DFT results

Compound  Space group  Functional  Remark  ΔH_mix relative to GeTe2 (P-3m1) and GeSe2 (P-3m1) [meV/atom]
Ge1 Se1 Te1  P3m1  r2SCAN  doubtful: the cell and its end members may not have kept one structure  87.72